Calculated properties

| formula | space group | case | theory | remark | E_surf [J/m²] |
|---|---|---|---|---|---|
| MgCu₂TiO₄ (010) surface | C2/m | slab thickness = 7.6 Å | PBE | - | 0.93 |
| KMnS2 | C2/c | (001) surface, 9.7 Å film | PBE | - | 0.53 |
| Sb4SeTe5 | C2/m | (010) surface, 6.3 Å film | revPBE | doubtful: it includes the strain energy of another functional's geometry | 0.42 |
| Cs₂CdF₄ (001) surface | I4/mmm | slab thickness = 22.3 Å | PBE | - | 0.10 |
| AuInTe₂ (112̄0) surface | P3m1 | slab thickness = 9.1 Å | PBEsol | - | 0.15 |
| Mg₂NiZnSn₂ (112̄0) surface | R3m | slab thickness = 4.4 Å | PET-OMat-S (machine-learned potential) | - | 0.74 |
| YCo2Ge2 | I4/mmm | (100) surface, 7.8 Å film | MACE-MPA-0 (machine-learned potential) | - | 1.68 |
| chromium vanadate-III (110) surface | - | slab thickness = 13.8 Å | PBEsol | - | 1.43 |
| ordered NiGe₀.₅Si₀.₅ (010) surface | Pmc2₁ | slab thickness = 5.7 Å | PBEsol | - | 2.22 |
| TiGe2O6 | C2 | (001) surface, 17.6 Å film | MS2 | doubtful: it includes the strain energy of another functional's geometry | 0.41 |
| magnesium acetylide (MgC₂) | I4/mmm | (001) surface, slab thickness = 11.2 Å | LDA | doubtful: it includes the strain energy of another functional's geometry | 1.27 |
| LaY (112̄0) surface | R3m | slab thickness = 7.4 Å | PET-OMAD-S (machine-learned potential) | - | 0.77 |
| ordered SrHf₀.₅Ti₀.₅O₃ (100) surface | I4/m | slab thickness = 5.7 Å | PBE | - | 0.88 |
| Ga₂AlSbAs₂ (100) surface | I4̄m2 | slab thickness = 6.2 Å | PBEsol | - | 0.70 |
| ordered Ta₀.₅Nb₀.₅C (112̄0) surface | P6̄m2 | slab thickness = 6.1 Å | r2SCAN | doubtful: it includes the strain energy of another functional's geometry | 2.61 |
| TaNbAsP | Imm2 | (010) surface, 8.5 Å film | PET-OMat-S (machine-learned potential) | - | 2.41 |
| L12 Fe3Ni | Pm-3m | (111) surface, 8.0 Å film | PBEsol | - | 2.57 |
| scheelite-type hafnium germanate (001) surface | - | slab thickness = 5.3 Å | PBE | - | 0.86 |
| ordered MoAs₀.₅P₀.₅ (010) surface | Pmc2₁ | slab thickness = 19.2 Å | PBE+rVV10L | doubtful: it includes the strain energy of another functional's geometry | 2.52 |
| CSi₄ (010) surface | C2/m | slab thickness = 7.0 Å | MACE-MPA-0 (machine-learned potential) | - | 0.96 |
| γ-alane (010) surface | - | slab thickness = 11.0 Å | PBE | doubtful: it includes the strain energy of another functional's geometry | 0.46 |
| In₄Sn (010) surface | C2/m | slab thickness = 7.1 Å | PET-OMAD-S (machine-learned potential) | - | 0.45 |
| orthorhombic NiGe | Pnma | (010) surface, 6.9 Å film | PBE | doubtful: it includes the strain energy of another functional's geometry | 1.55 |
| galena (PbS) | Fm-3m | (001) surface, 12.0 Å film | r2SCAN | - | 0.17 |